Computed values

HSE06 on r²SCAN geometries run on low-density a-InGaZnO4 (ρ = 4.75 g/cm³), O atom (neighbours Zn at 1.96 Å (which has 4 O), In at 2.28 Å (5 O), In at 2.30 Å (6 O), In at 2.31 Å (3 O); 3.04 Å from the defect) at an O vacancy holding one H (charge -1; as H on metal; the missing O was bonded to 2 In and 1 Zn; nearest metals In at 1.4 Å, In at 2.4 Å, Zn at 2.6 Å, Ga at 3.1 Å and In at 3.7 Å) (remark: such values missed their lab check; a learned potential made the glass; metals trap two of the electrons, and in HSE06 such forms are almost never as stable as charge +1; the sign means little, as η is near 1) finished: NQCC C_Q for ¹⁷O = -2.08 MHz, quadrupole asymmetry parameter η = 0.90
HSE06 on r²SCAN geometries run on amorphous In-Ga-Zn oxide (In:Ga:Zn = 2:1:2), O atom (bonded to 1 In, 1 Ga and 1 Zn; 3.24 Å from the defect) at an O vacancy holding one H (charge -1; as H on metal; the missing O was bonded to 2 In, 1 Ga and 1 Zn; nearest metals Zn at 1.9 Å, In at 2.0 Å, In at 2.5 Å, Ga at 2.6 Å and Zn at 3.2 Å) (remark: such values missed their lab check; a learned potential made the glass; metals trap two of the electrons, and in HSE06 such forms are almost never as stable as charge +1) finished: NQCC C_Q for ¹⁷O = 3.45 MHz
DFT (r2SCAN) run on amorphous In-Ga-O with In:Ga = 1:1, O atom (bonded to 2 In and 2 Ga at 1.94 to 2.42 Å), quenched structure 1, no defects (remark: such values missed their lab check; a learned potential made the glass) finished: NQCC C_Q for ¹⁷O = 2.99 MHz, quadrupole asymmetry parameter η = 0.83
DFT (r2SCAN) run on amorphous mixed oxide of indium, gallium and zinc in the atomic proportions 2:3:1, O atom (bonded to 1 In and 2 Ga at 1.86 to 2.21 Å), quenched structure 2, no defects (remark: such values missed their lab check; a learned potential made the glass) finished: NQCC C_Q for ¹⁷O = 4.89 MHz, quadrupole asymmetry parameter η = 0.27